## MgTiN2 (space group R-3m)
PBEsol results
D<sub>calc</sub>: 4.30 g/cm3

## ThAu<sub>2</sub>InAl (space group P4/nmm, tetragonal)
r²SCAN results
D<sub>calc</sub>: 11.71 g/cm3
decomposition energy (negative if stable): 43 meV/atom
E<sub>coh</sub> per atom: 4.41 eV/atom
density of states at the Fermi level: 0.40 per eV per atom

## Ti4CuAu3 (space group P4mm)
r²SCAN results
D<sub>calc</sub>: 10.84 g/cm3

## Ru<sub>2</sub>MnIn (space group I4/mmm, tetragonal)
r²SCAN results
D<sub>calc</sub>: 9.74 g/cm3
E<sub>coh</sub> per atom: 4.57 eV/atom
density of states at the Fermi level: 0.497 per eV per atom

## Mn<sub>7</sub>Ge<sub>2</sub>Si (space group I4/mmm, tetragonal)
r²SCAN results
D<sub>calc</sub>: 6.84 g/cm3
decomposition energy (negative if stable): 2 meV/atom
E<sub>coh</sub> per atom: 3.72 eV/atom
density of states at the Fermi level: 0.38 per eV per atom

## potassium trithiostannate (K<sub>2</sub>SnS<sub>3</sub>) (space group P-1, triclinic)
r2SCAN+rVV10 results
D<sub>calc</sub>: 2.78 g/cm3
decomposition energy (negative if stable): -5 meV/atom
E<sub>coh</sub> per atom: 3.53 eV/atom

## FeGa(AsO<sub>4</sub>)<sub>2</sub> (space group P3<sub>2</sub>21, trigonal)
r2SCAN+U results
D<sub>calc</sub>: 3.93 g/cm3
decomposition energy (negative if stable): 15 meV/atom

## CoScCrO4 (space group P4122)
r²SCAN results
D<sub>calc</sub>: 4.75 g/cm3
decomposition energy (negative if stable): 39 meV/atom
E<sub>coh</sub> per atom: 5.95 eV/atom

## K2Li4Au3 (space group I4/mmm)
r²SCAN results
D<sub>calc</sub>: 5.30 g/cm3
decomposition energy (negative if stable): 94 meV/atom
E<sub>coh</sub> per atom: 2.33 eV/atom
density of states at the Fermi level: 0.46 per eV per atom

## Ti3C (space group R-3m), no spin
r²SCAN results
D<sub>calc</sub>: 4.52 g/cm3
E<sub>coh</sub> per atom: 5.94 eV/atom
density of states at the Fermi level: 0.632 per eV per atom

## NaScZr2N4 (space group R-3m)
PBEsol results
D<sub>calc</sub>: 5.16 g/cm3
decomposition energy (negative if stable): 1 meV/atom

## Ag2Al2Te3Se (space group C2)
r2SCAN+rVV10 results
D<sub>calc</sub>: 5.30 g/cm3
decomposition energy (negative if stable): 15 meV/atom
E<sub>coh</sub> per atom: 3.47 eV/atom